Calculated properties

Formula, Space group, System, Theory, Remark, Result
the reaction Rh(EtCp)(CO)2(g) + 0.4565 (CH3)3CNH2(g) → Rh(s) + 1.196 cyclo[C(CHCH3)CHCHCHCH](g) + 2 HCHO(g) + 0.4565 HCN(g), -, -, r2SCAN+rVV10//rev-vdW-DF2, "this method missed its lab check, putting depositions too far uphill", reaction energy (electronic) 4.00 eV; ΔG at 200 °C with each gas at 1 bar 2.11 eV; ΔG at 300 °C with each gas at 1 bar 1.77 eV; ΔG at 400 °C with each gas at 1 bar 1.43 eV
a-InGaO (In:Ga = 1:5), -, "O atom (bonded to 3 Ga at 1.85 to 1.87 Å), quenched sample no. 5, free of defects", r2SCAN with semicore states, such values missed their lab check; a learned potential made the glass, C_Q(¹⁷O) 6.00 MHz
reactant complex (RC) of the protolysis WCl4F(g) + HF(g) → WCl3F2(g) + HCl(g), -, spin-1/2 state, ωB97X-D3(BJ), -, d(H–Cl) for the bond formed by the reaction 2.37 angstrom; Mayer bond order of the new H–Cl bond made by the reaction 0.06
adsorbate-free hexagonal-phase La2O3(0001), -, "ordered monolayer of the amine C8H19N (R-NH2 → RNH2*, R = octyl), areal density 4.99 nm⁻², 2-molecule supercell", BEEF-vdW on rev-vdW-DF2 geometries, not checked against measurements, "ΔE_rxn per molecule (vs uncoated surface + gas, negative if favourable) -0.38 eV"
Si2H6 on pristine cubic (bixbyite) In2O3(111), -, "coverage 0.56 × 10¹⁴ cm⁻², molecular state", r2SCAN+rVV10, "at best metastable, as a reacted form is lower in r2SCAN+rVV10", VL shift upon adsorption -0.10 eV
"thermal ALD of Mo5Si3 on Si-terminated Mo5Si3(110) from MoF5, then SiH3CH3", -, "doses: 10 Pa for 2 s then 100 Pa for 10 s, with 5 s purges", a mean-field microkinetic model on r2SCAN+rVV10//rev-vdW-DF2 (worse than guessing on published processes), "this model missed its lab check; growth from the precursor alone may be false; saturation is unsure, as dense layers rebuild the surface; no growth of Mo5Si3, with solid C favoured; that may be false, as this functional puts deposition too far uphill", net growth per cycle (GPC) of Mo at 100 °C 0.00 atoms/nm²; net growth per cycle (GPC) of Si at 100 °C 0.00 atoms/nm²
amorphous LaAlO3, -, "one Ne atom, at one cell's bottleneck, in a ring of 2 Al, 2 La and 4 O atoms, centred 1.15 Å from the nearest atom of the undisturbed glass, closest contact Ne to O 2.33 Å", r2SCAN+rVV10, "a learned potential made the glass; bonds of the glass change; the top is approximate, as no saddle converged", "length of the diffusive jump over the energy barrier 4.3 angstrom; maximum net displacement of a glass atom in the jump over the barrier 0.3 angstrom; hopping barrier for that one jump from its shallower minimum, using coarser settings 0.75 eV; single-hop migration barrier from the deeper site (coarser settings) 1.46 eV"
the gas-phase abstraction Ni(tmeda)Cl2 + F → Ni(CH3N(CH2)CH2CH2N(CH3)CH3)Cl2 + HF, -, tmeda: tetramethylethylenediamine, PBE0-D3(BJ)//ωB97X-D3(BJ), the same calculation in ωB97M-V missed its lab check on transition metals' reaction enthalpies; spin-contaminated, ΔHr(T = 298 K) -217.4 kJ mol⁻¹
monoclinic ZrO2, P21/c, "La on Zr's site next to Ta on Zr's site, charge -1, spin 1/2, about C1 symmetry, nucleus: Zr with 7 O at 2.05 to 2.27 Å, 3.41 Å from the atom with the most spin", DD-PBE0 on HSE06 geometries, hardly checked against measurements for such a metal; the isotropic part is numerically unsure by about 3 MHz; the isotropic part lacks core polarization, ⁹¹Zr Fermi contact term A_iso -13.0 MHz
bare (110)-oriented W, -, "band of the umbrella of CH3 bonded to C (one mode per cell) at the reacting site after the step EtSH → SEt* + H* (EtSH dissociates at a bond to H), cell area 1.1 nm²", r2SCAN+rVV10, such values missed their lab check in r2SCAN+rVV10; the product may have lower forms, harmonic normal-mode frequency 1391 cm-1
freestanding (-111)-oriented monoclinic Hf0.5Zr0.5O2 (P21/c) thin film with a thickness of 6 cation layers, -, "Hf and Zr in alternate planes, 2×1 cell, bare, doped with 2 La for Hf and 1 O vacancy per 88 Å² cell, dopants in the second cation layer", PBEsol on r2SCAN+rVV10 geometries, not checked against measurements, "dopant solution energy (source: hexagonal La2O3, sink: monoclinic HfO2) 0.822 eV per La; dopant-induced shift in the vacuum-level step ΔE_vac (dopant side minus far side) -0.15 eV"
"ZrO2:Sn (Pca2₁, Sn on 6.25% of cation sites)", -, "(001) layer under equibiaxial strain of +2%, one Zr30Sn2O64 special quasi-random cell, domain-wall-free polarization reversal through the tetragonal phase", DFT (LDA), "not checked against measurements; the tetragonal structure is no minimum here, so the path may pass by others", "transition-state energy for polarization switching, relative to the initial polar state 39.4 meV per formula unit; reaction energy of polarization switching, E_final − E_initial, without dopant rearrangement 1.4 meV per formula unit; spontaneous polarization Ps (half the switched charge along c) 47.2 μC cm⁻²"
a Ga vacancy near the interface of SiO2 on the polar faces of GaN, -, "3.3 Å into the GaN from interface 1, the Ga face, (0001), of GaN against SiO2, at a site bonded to 4 N", DFT-HSE06, one site in one model; a metastable level; the defect moves or rebonds away from this site; this method missed its lab check, defect transition level (+3/0) above EV of GaN 0.81 eV
c-BN, -, "hydrogen-carbon pair (H_i–C_B), charge -1, spin 1/2, about Cs symmetry, nucleus: N with 3 B at 1.48 to 1.49 Å, 1.96 Å from the atom with the most spin", DFT-HSE06, this charge is never the stable one, Np↑ − Np↓ in the atom's PAW sphere 0.180 electrons
polar orthorhombic (Pca21) HfO2 with Ba on 6.25% of the cation sites and compensating vacancies on 3.12% of the O sites, -, "(111) film at +2% biaxial strain, one quasi-random Hf30Ba2O62 cell, single domain, axis 1 the long one and 3 along the polarization as counted from fluorite", DFT (LDA), not checked against measurements; functionals disagree widely, stress-form piezoelectric constant (e33) -1.47 C/m2
α-cristobalite SiO2(101) surface with 4.9 single silanol groups per nm², -, "band of the symmetric C-H stretch of CH3 bonded to Si (3 modes per cell) at the reacting site after the step O-H* + SiMe3(NMe2) → O-SiMe3* + HNMe2, cell area 1.6 nm²", r2SCAN+rVV10, the product may have lower forms, average bond length for the stretching mode 1.095 angstrom; Cartesian IFC between the bonded atoms in the bond direction 30.0 eV/Å²
Si-O bond breaking by HF in the water-solvated Si(CH3)(OH)2-OSiH3 cluster model of a low-permittivity organosilicate, -, "4 additional explicit H₂O, etchant at 1 mol L⁻¹, associative reaction path", PBE0-D3(BJ)/SMD//B3LYP-D4, "this method missed its lab check; in ωB97M-V/SMD it lies below a neighboring minimum, so is no barrier from that side", "Gibbs energy ΔG of transition state 2 (transfer of hydrogen) relative to the infinitely separated reactants at 25 °C 54.3 kJ mol⁻¹; ΔG(TS3, Si–O cleavage) vs. separated reactants at 25 °C 54.9 kJ mol⁻¹"
amorphous InGaZnO_x (In/Ga/Zn molar ratio 1/2/1), -, "O atom (bonded to 1 In, 2 Ga and 1 Zn; to 2 Ga and 1 Zn without the defect; 2.00 Å from the defect) at an O vacancy with one H 3.3 Å away (charge -1; as H on metal; the missing O was bonded to 2 Ga and 1 Zn; the metals nearest to the vacant site are In at 1.5 Å, Ga at 1.8 Å, Zn at 2.1 Å, In at 3.2 Å and Ga at 3.3 Å)", HSE06 on r2SCAN geometries, "such values missed their lab check; a learned potential made the glass; metals trap two of the electrons, and in HSE06 such forms are almost never as stable as charge +1", C_Q(¹⁷O) 3.60 MHz
AlAs, "F-43m, no. 216", "substitutional Fe on the Al site at the As-core 30° Shockley partial, Burgers vector 1/6⟨112⟩, line along ⟨110⟩, glide plane (111), core structure: glide set, with its core atoms paired along the line, one defect per 16.1 Å of line", DFT-r2SCAN, not checked against measurements, ε(0/-1) − E_VBM in the bulk 0.98 eV
the reaction Ir(MeCp)(chd)* + H* → Ir(chd)* + MeCpH* on Ir(211), -, "MeCpH: 1-methylcyclopentadiene, chd: 1,3-cyclohexadiene", harmonic transition-state theory on RPBE//rev-vdW-DF2, "an adsorbate's ring lies on the surface, and has nearly left its metal; the saddle is only one stage's, and another may be higher; DFT didn't follow the whole path", base-10 logarithm of the per-site forward rate constant in s⁻¹ at 200 °C and unit coverages -14.1; base-10 logarithm of the per-site forward rate constant in s⁻¹ at 300 °C and unit coverages -9.4; base-10 logarithm of the per-site forward rate constant in s⁻¹ at 400 °C and unit coverages -6.1
single Rh atom adsorbed on monolayer MoTe2, -, -, rev-vdW-DF2, the same calculation in r2SCAN+rVV10 missed its lab check on barriers, minimum activation energy for surface diffusion by hopping 0.881 eV
a 4-atom Fe cluster on Pt(111), -, lowest heaped or upright form, r2SCAN+rVV10, -, "min. d(Fe–Fe), intracluster 2.34 angstrom; shortest bond length to surface Pt 2.49 angstrom; Bader charge transfer from the cluster to the support (positive when the cluster loses electrons) 1.77 e; total Hirshfeld spin moment of the cluster 13.1 μB; cluster–substrate binding energy excluding the relaxation of the detached cluster (positive = bound) 10.07 eV"
amorphous InGaZnO_x (In/Ga/Zn molar ratio 5/1/3), -, "O atom (bonded to 1 In and 3 Zn; 3.05 Å from the defect) at an O vacancy holding one H (charge -1; as H on metal; the missing O was bonded to 2 In, 1 Ga and 1 Zn; nearest metals Ga at 1.8 Å, In at 2.1 Å, In at 2.2 Å, Zn at 2.2 Å and In at 3.5 Å)", DFT-r2SCAN, "such values missed their lab check; a learned potential made the glass; it may ionize in a larger cell; metals trap two of the electrons, and in HSE06 such forms are almost never as stable as charge +1; the sign means little, as η is near 1", C_Q(¹⁷O) -2.23 MHz; electric-field-gradient (EFG) asymmetry η 0.97
hydroxylated α-Al2O3(0001) surface with 15.3 bridging OH groups per nm², -, "band of the O-H stretch of weakly hydrogen-bonded OH bonded to two Al (mixed with the O-H stretch of hydrogen-bonded OH bonded to two Al; one mode per cell) at the reacting site after the step O-H* + SiH2Cl2 → O-SiH2Cl* + HCl, cell area 1.4 nm²", DFT-PBEsol, such values missed their lab check in r2SCAN+rVV10; the product may have lower forms, harmonic normal-mode frequency 3643 cm-1
amorphous InGaZnO_x (In/Ga/Zn molar ratio 2/1/2), -, "O atom (bonded to 2 In and 1 Zn; 3.15 Å from the defect) at an O vacancy holding one H (charge -1; as H on metal; the missing O was bonded to 1 In, 1 Ga and 1 Zn; nearest metals Ga at 1.8 Å, Zn at 1.9 Å, Zn at 2.5 Å, In at 2.7 Å and Ga at 3.6 Å)", LAK on r2SCAN geometries, "such values missed their lab check; a learned potential made the glass; it may ionize in a larger cell; metals trap two of the electrons, and in HSE06 such forms are almost never as stable as charge +1", C_Q(¹⁷O) 4.69 MHz
aqueous cleavage of the Si-H bond of Si-H on the dimer of a nine-atom cage cut from Si(100) and capped with H (a cluster model of silicon) by water (helped by NH3), -, "3 additional explicit H₂O, etchant at 1 mol L⁻¹, associative reaction path", B3LYP-D4/C-PCM, this method missed its lab check, Gibbs free energy increase at 25 °C between the two points that define the ωB97M-V barrier 117.8 kJ mol⁻¹
short-circuited Pt(111)/wurtzite Al0.67Sc0.33N(0001)/Pt(111) capacitor, -, "film 8 cation layers thick, zigzag-chain ordering of the rarer cation, fcc Pt coherently strained to the film, abrupt monodomain model, top electrode's interface-facing metal layer fully substituted by Mo, P pointing toward the bottom interface", spin-polarized r2SCAN+rVV10 on geometries relaxed without spin, the same calculation in HSE06 missed its lab check; an electrode reconstructed, Schottky barrier for electrons ΦBn (P away from the contact) 0.79 eV; electron barrier Φe at the interface with positive bound polarization charge 2.28 eV; hole barrier height for polarization directed away from the interface 2.62 eV; hole SBH at the interface on the head side of the polarization vector 1.14 eV
monoclinic HfO2, P21/c, "Sr on Hf's site next to interstitial Cu, charge 0, spin 1/2, about C1 symmetry, nucleus: Hf with 7 O at 2.04 to 2.24 Å and 1 Cu at 2.55 Å, 2.55 Å from the atom with the most spin", r2SCAN on HSE06 geometries, hardly checked against measurements for such a metal; the isotropic part lacks core polarization, ¹⁷⁷Hf isotropic hyperfine parameter a_iso -6.32 MHz; ¹⁷⁷Hf dipolar HFC A_dip (A∥ = A_iso + 2A_dip) -0.30 MHz
GaAs, -, "hydrogen-silicon pair (H_i–Si_Ga), charge +1, spin 1/2, about C3v symmetry, nucleus: Si with 1 H at 1.54 Å and 3 As at 2.36 Å, part of the defect, 3.4 Å from the atom with the most spin", DFT-HSE06, this charge is never the stable one, site spin magnetisation (Voronoi-cell integration) 0.132 electrons; Ns↑ − Ns↓ in the atom's PAW sphere 0.027 electrons; Np↑ − Np↓ in the atom's PAW sphere 0.082 electrons; d contribution to the site's PAW-sphere spin magnetisation 0.001 electrons
substitutional N on an O site near the amorphous SiO2/amorphous InGaZnO4 interface, -, "at a depth of 3.0 Å in amorphous InGaZnO4 from interface 1, with 1 Ga, 1 In and 2 Zn nearest neighbors", DFT-HSE06, one site in one model; one charge is only metastable; the glass itself may hold the carrier; includes a wider rearrangement of the stack; not converged with the cell's size; an unsure charge correction; its depth differs with its charge; this method missed its lab check, "Fermi level above the amorphous InGaZnO4 VBM at which charge states +4 and +3 have equal formation energy 2.63 eV; EC − Et (+4/+3, a-InGaZnO4) -0.01 eV; Fermi level above the amorphous SiO2 VBM at which charge states +4 and +3 have equal formation energy 3.00 eV; EC − Et (+4/+3, a-SiO2) 4.47 eV"
the first transition state in the aqueous cleavage of the Si-Si bond of SiH3-SiH3 (a cluster model of silicon) by HF, -, "2 further explicit waters, etchant at 1 mol/L, associative path; at this point: Si-F forms and 2 H transfers", B3LYP-D4/C-PCM, -, Si–Si distance to the leaving group 2.480 angstrom; magnitude of the imaginary wavenumber 77 cm-1; bond-forming Si–F distance 1.796 angstrom; angle between the forming bond and the leaving-group bond 174 degrees
"thermal ALD of Cu on Cu(111) from Cu(hfac)2, then O2, then H2", -, "doses: 10 Pa for 2 s then 100 Pa for 10 s then 100 Pa for 10 s, with 5 s purges, hfac: hexafluoroacetylacetonate", a mean-field microkinetic model on r2SCAN+rVV10//rev-vdW-DF2 (worse than guessing on published processes), "this model missed its lab check; the precursor already loosens a ligand as it lands; the model has no sink for the precursor's carbon, so any that stays limits growth; no sign that the precursor is stable; saturation is unsure, as dense layers rebuild the surface; the window has gaps", upper temperature limit of the ALD window (scanned from 50 to 400 °C) 400 °C